Simulation summary

Formula  Case  Functional  Remark  Result
amorphous Si3N4 surface with 4.3 F atoms and 4.3 NH groups per nm²  bis(cyclopentadienyl)ruthenium adsorbed, 1.16 nm² cell  transition-state theory on ωB97M-V//r2SCAN+rVV10  not checked against measurements; one patch of a glass that a learned potential made; the slab has a lower form  Arrhenius activation energy Ea,des for desorption of the intact molecule, T = 250 °C 0.63 eV; log10 of the rate coefficient for molecular desorption in s⁻¹ at 150 °C 8.9; log10 of the rate coefficient for molecular desorption in s⁻¹ at 250 °C 10.3; log10 of the rate coefficient for molecular desorption in s⁻¹ at 350 °C 11.3; log10 of the rate coefficient for molecular desorption in s⁻¹ at 450 °C 12.0
clean Mo(110)  MoCl5 adsorbed on a full inhibitor layer of FC6H4NH2 (bound by FC6H4NH2 → C6H5NF* + ½ H2; 2.6 per nm²), less one molecule per cell,, 1.54 nm² cell  transition-state theory on rev-vdW-DF2//r2SCAN+rVV10  not checked against measurements; its electronic state is in doubt; with estimated vibrations  Arrhenius activation energy Ea,des for desorption of the intact molecule, T = 400 °C 4.62 eV; log10 of the rate coefficient for molecular desorption in s⁻¹ at 250 °C -26.4; log10 of the rate coefficient for molecular desorption in s⁻¹ at 400 °C -16.5; log10 of the rate coefficient for molecular desorption in s⁻¹ at 550 °C -10.2
clean Co(0001)  MoCl5 adsorbed on a full inhibitor layer of butylphosphonic acid (bound by BuPO3H2 → PC4H10O3* + ½ H2; 5.4 per nm²), 1.47 nm² cell  transition-state theory on optB88-vdW//r2SCAN+rVV10  not checked against measurements; the adsorbed precursor is ionized, so this holds only at about one per cell; with estimated vibrations  Arrhenius activation energy Ea,des for desorption of the intact molecule, T = 400 °C 0.86 eV; log10 of the rate coefficient for molecular desorption in s⁻¹ at 250 °C 8.5; log10 of the rate coefficient for molecular desorption in s⁻¹ at 400 °C 10.4; log10 of the rate coefficient for molecular desorption in s⁻¹ at 550 °C 11.6
clean Ru(0001)  bis(cyclopentadienyl)dimethylhafnium adsorbed on a full inhibitor layer of butanal (bound by butanal → C4H7O* + ½ H2; 3.8 per nm²), 1.57 nm² cell  transition-state theory on r2SCAN+rVV10  not checked against measurements; with estimated vibrations  Arrhenius activation energy Ea,des for desorption of the intact molecule, T = 250 °C 0.61 eV; log10 of the frequency factor for molecular desorption in s⁻¹ at 250 °C 17.8; log10 of the rate coefficient for molecular desorption in s⁻¹ at 150 °C 10.5; log10 of the rate coefficient for molecular desorption in s⁻¹ at 250 °C 11.9; log10 of the rate coefficient for molecular desorption in s⁻¹ at 350 °C 12.8
clean C54-TiSi2(001)  H2O adsorbed on a full inhibitor layer of butylphosphonic acid (bound by BuPO3H2 → PC4H10O3* + H*; 3.8 per nm²), 1.57 nm² cell  transition-state theory on optB88-vdW//r2SCAN+rVV10  r2SCAN+rVV10 missed its lab check on layers' densities and losses; includes a rearrangement of the surface; the slab has a lower form  Arrhenius activation energy Ea,des for desorption of the intact molecule, T = 250 °C 0.65 eV; log10 of the rate coefficient for molecular desorption in s⁻¹ at 150 °C 9.0; log10 of the rate coefficient for molecular desorption in s⁻¹ at 250 °C 10.5; log10 of the rate coefficient for molecular desorption in s⁻¹ at 350 °C 11.5; log10 of the rate coefficient for molecular desorption in s⁻¹ at 450 °C 12.2
clean W(110)  tris(dimethylamino)silane adsorbed on a full inhibitor layer of aniline (bound by aniline → C6H6N* + ½ H2; 2.7 per nm²), 1.48 nm² cell  transition-state theory on rev-vdW-DF2//r2SCAN+rVV10  not checked against measurements; with estimated vibrations  Arrhenius activation energy Ea,des for desorption of the intact molecule, T = 250 °C 0.62 eV; log10 of the rate coefficient for molecular desorption in s⁻¹ at 150 °C 11.0; log10 of the rate coefficient for molecular desorption in s⁻¹ at 250 °C 12.4
amorphous TiO2 with 4.1 OH·nm⁻² following the surface reaction O-H* + Ru(dmpd)2 → O-Ru(dmpd)* + Hdmpd  H2 adsorbed, 1.46 nm² cell  transition-state theory on r2SCAN+rVV10  not checked against measurements; one patch of a glass that a learned potential made; the precursor's own reaction is doubtful  Arrhenius activation energy Ea,des for desorption of the intact molecule, T = 250 °C 0.37 eV; log10 of the frequency factor for molecular desorption in s⁻¹ at 250 °C 15.3; log10 of the rate coefficient for molecular desorption in s⁻¹ at 150 °C 10.9; log10 of the rate coefficient for molecular desorption in s⁻¹ at 250 °C 11.8; log10 of the rate coefficient for molecular desorption in s⁻¹ at 350 °C 12.3; log10 of the rate coefficient for molecular desorption in s⁻¹ at 450 °C 12.7
Ge(100)-(2×1), with one H on each dimer atom  MoF6 adsorbed, 1.28 nm² cell  transition-state theory on optB88-vdW//r2SCAN+rVV10  not checked against measurements; an electron probably moves on adsorption  Arrhenius activation energy Ea,des for desorption of the intact molecule, T = 250 °C 0.74 eV; log10 of the rate coefficient for molecular desorption in s⁻¹ at 150 °C 5.9; log10 of the rate coefficient for molecular desorption in s⁻¹ at 250 °C 7.6; log10 of the rate coefficient for molecular desorption in s⁻¹ at 350 °C 8.7; log10 of the rate coefficient for molecular desorption in s⁻¹ at 450 °C 9.5
bare TiN(100)  Co(CO)3(NO) adsorbed on a full inhibitor layer of aniline (bound by aniline → C6H6N* + ½ H2; 4.5 per nm²), less one molecule per cell,, 1.78 nm² cell  transition-state theory on optB88-vdW//r2SCAN+rVV10  not checked against measurements; it binds more strongly between the inhibitors; rates may be too high at low temperature; with estimated vibrations  Arrhenius activation energy Ea,des for desorption of the intact molecule, T = 250 °C 0.48 eV; log10 of the rate coefficient for molecular desorption in s⁻¹ at 150 °C 11.0; log10 of the rate coefficient for molecular desorption in s⁻¹ at 250 °C 12.1; log10 of the rate coefficient for molecular desorption in s⁻¹ at 350 °C 12.8
a-WO3 surface (4.1 OH nm⁻²) representing the native oxide of tungsten  (1-ethyl-1,4-cyclohexadiene)(ethylbenzene)ruthenium adsorbed, 1.46 nm² cell  transition-state theory on optB88-vdW//r2SCAN+rVV10  not checked against measurements; an electron probably moves on adsorption; crowded by its periodic images; one patch of a glass that a learned potential made; the adsorbed molecule is an ion  Arrhenius activation energy Ea,des for desorption of the intact molecule, T = 250 °C 1.34 eV; log10 of the rate coefficient for molecular desorption in s⁻¹ at 150 °C 1.9; log10 of the rate coefficient for molecular desorption in s⁻¹ at 250 °C 5.0; log10 of the rate coefficient for molecular desorption in s⁻¹ at 350 °C 7.0; log10 of the rate coefficient for molecular desorption in s⁻¹ at 450 °C 8.5
clean Cu(111)  dicarbonyl(cyclopentadienyl)cobalt adsorbed on a full inhibitor layer of acetic acid (bound by AcOH → C2H3O2* + ½ H2; 6.7 per nm²), less one molecule per cell,, 1.48 nm² cell  transition-state theory on r2SCAN+rVV10  not checked against measurements; with estimated vibrations  Arrhenius activation energy Ea,des for desorption of the intact molecule, T = 250 °C 0.58 eV; log10 of the frequency factor for molecular desorption in s⁻¹ at 250 °C 17.2; log10 of the rate coefficient for molecular desorption in s⁻¹ at 150 °C 10.2; log10 of the rate coefficient for molecular desorption in s⁻¹ at 250 °C 11.6; log10 of the rate coefficient for molecular desorption in s⁻¹ at 350 °C 12.5
clean c-TaN(100), distorted  bis(ethylcyclopentadienyl)ruthenium adsorbed, 1.54 nm² cell  transition-state theory on rev-vdW-DF2//r2SCAN+rVV10  not checked against measurements; a structure isn't fully relaxed; its electronic state is in doubt; the ideal slab's distortion is peculiar to this cell  Arrhenius activation energy Ea,des for desorption of the intact molecule, T = 250 °C 0.82 eV; log10 of the rate coefficient for molecular desorption in s⁻¹ at 150 °C 7.7; log10 of the rate coefficient for molecular desorption in s⁻¹ at 250 °C 9.6; log10 of the rate coefficient for molecular desorption in s⁻¹ at 350 °C 10.9; log10 of the rate coefficient for molecular desorption in s⁻¹ at 450 °C 11.8
amorphous HfO2 with 6.7 F per nm²  MoOCl4 adsorbed, 1.19 nm² cell  transition-state theory on optB88-vdW//r2SCAN+rVV10  not checked against measurements; one patch of a glass that a learned potential made; the slab has a lower form  Arrhenius activation energy Ea,des for desorption of the intact molecule, T = 250 °C 1.44 eV; log10 of the rate coefficient for molecular desorption in s⁻¹ at 150 °C 0.5; log10 of the rate coefficient for molecular desorption in s⁻¹ at 250 °C 3.8; log10 of the rate coefficient for molecular desorption in s⁻¹ at 350 °C 6.0; log10 of the rate coefficient for molecular desorption in s⁻¹ at 450 °C 7.6
amorphous Al2O3 with 7.2 OH per nm²  bis(acetylacetonato)dioxomolybdenum adsorbed on a full inhibitor layer of acetic acid (bound by AcOH + OH* → C2H3O2* + H2O; 5.4 per nm²), 1.11 nm² cell  transition-state theory on r2SCAN+rVV10  not checked against measurements; crowded by its periodic images; one patch of a glass that a learned potential made; the reference layer relaxed to a lower form; the slab has a lower form; with estimated vibrations  Arrhenius activation energy Ea,des for desorption of the intact molecule, T = 250 °C 0.88 eV; log10 of the frequency factor for molecular desorption in s⁻¹ at 250 °C 18.6; log10 of the rate coefficient for molecular desorption in s⁻¹ at 150 °C 8.1; log10 of the rate coefficient for molecular desorption in s⁻¹ at 250 °C 10.1; log10 of the rate coefficient for molecular desorption in s⁻¹ at 350 °C 11.4
(0001)-oriented hexagonal La2O3 with a hydroxyl-terminated surface carrying 10.0 OH sites per nm²  tricarbonyl(trimethylenemethane)ruthenium adsorbed on a full inhibitor layer of aniline (bound by aniline + OH* → C6H6N* + H2O; 3.3 per nm²), 1.20 nm² cell  transition-state theory on r2SCAN+rVV10  not checked against measurements; the slab has a lower form; the surface has many forms, and lower ones may exist; with estimated vibrations  Arrhenius activation energy Ea,des for desorption of the intact molecule, T = 250 °C 0.59 eV; log10 of the frequency factor for molecular desorption in s⁻¹ at 250 °C 17.6; log10 of the rate coefficient for molecular desorption in s⁻¹ at 150 °C 10.5; log10 of the rate coefficient for molecular desorption in s⁻¹ at 250 °C 11.9; log10 of the rate coefficient for molecular desorption in s⁻¹ at 350 °C 12.8
a-SiO2 with a surface OH coverage of 4.1 per nm²  MoO2Cl2 adsorbed on a full inhibitor layer of benzoic acid (bound by PhCOOH + OH* → C7H5O2* + H2O; 3.4 per nm²), less one molecule per cell,, 1.45 nm² cell  transition-state theory on optB88-vdW//r2SCAN+rVV10  not checked against measurements; one patch of a glass that a learned potential made; the slab has a lower form; with estimated vibrations  Arrhenius activation energy Ea,des for desorption of the intact molecule, T = 400 °C 1.03 eV